First-principles data

We ran r²SCAN on the 197Au Mössbauer spectrum of La6Ru3Au [P21/m] and found that its Au Mössbauer ΔEQ is -0.39 mm/s, its principal EFG component Vzz at the Au site is -3.70 ×10²¹ V/m² and its EFG asymmetry parameter η at the Au site is 0.13.
When the 193Ir Mössbauer effect in CeIrAl4Si2 [P4/mmm, #123] is calculated with r²SCAN, the Ir Mössbauer ΔEQ is 1.59 mm/s, the principal EFG component Vzz at the Ir site is 10.2 ×10²¹ V/m² and the EFG asymmetry parameter η at the Ir site is 0.26.